Calculations on the (11-21) Cu4Zr3Si2 surface (P-62m, hexagonal) with DFT (r2SCAN) (remark: on the Cu side of (11−21), next to Zr) yield an activation barrier E_a for H2(ads) dissociation calculated with the r2SCAN functional of 0.05 eV and a r2SCAN transition-state energy for H2 dissociation of -0.41 eV. Calculations on FeB-type LaSi (Pnma) with DFT (r2SCAN) yield a net magnetic moment μ of 0.00 μB/atom. Calculations on a neutral Te vacancy in AgMg2GaTe4 (I-42m) (Te-rich) with r2SCAN+rVV10 yield an E_f of 2.95 eV. Calculations on BiNa3O4 (P2/c, monoclinic) with r2SCAN+rVV10 yield a net magnetic moment μ of 0.00 μB/atom. Calculations on Ni7CdGe12O32 (Cm, monoclinic) with r2SCAN+U (remark: the magnetic order is undecided) yield a largest atomic magnetic moment of 1.70 μB, a saturation magnetization of 0.04 T and an energy advantage of parallel spin alignment over the best alternative arrangement of -2 meV per magnetic atom. With DFT (r2SCAN), we obtain for WTa18Ge11 (C2, monoclinic) an atomic volume of 16.7 A^3/atom. With DFT (r2SCAN), we obtain for Sc2Ba2O5 (Ima2, orthorhombic) a density ρ of 5.03 g/cm^3, an energy relative to competing phases of 33 meV/atom and a cohesive energy per atom of 6.32 eV per atom. Calculations on ZnSr2S3 (Pnma, orthorhombic) with evGW0 from r2SCAN yield a minimum direct band gap (evGW0) of 4.29 eV. Calculations on FeYB2 (Pnma, orthorhombic) with DFT (r2SCAN) yield a largest atomic magnetic moment of 2.03 μB, a saturation magnetization of 0.00 T, an abs(P(E_F)) of 0.00 % and an energy advantage of parallel spin alignment over the best alternative arrangement of -37 meV per magnetic atom. Calculations on SiSeS (P21/c) with r2SCAN+rVV10 yield a B_0 of 19 GPa. With DFT (r2SCAN), we obtain for Lu24Sr11BaO48 (Imm2, orthorhombic) an atomic volume of 14.2 A^3/atom. Calculations on WLuO4 (P2/c, monoclinic) with hybrid DFT (HSE06) yield an E_form of -2.73 eV per atom. With DFT (r2SCAN), we obtain for the (10-10) AlNiHo surface (P-62m, hexagonal) (without spin polarization) a surface energy γ of 1.59 J/m2. Calculations on Zr2RuGa3 (P63/mmc) with r2SCAN+rVV10 yield a density ρ of 8.25 g/cm^3, an energy relative to competing phases of 25 meV/atom, a cohesive energy per atom of 5.29 eV per atom and a total density of states (TDOS) at E_F of 0.52 per eV per atom. Calculations on the (101) Al2La5 surface (Ibam, orthorhombic) with DFT (r2SCAN) yield a work function Φ of 3.05 eV. Calculations on the (110) Sc4O surface (Cmce, orthorhombic) with DFT (r2SCAN) yield a work function Φ of 3.36 eV.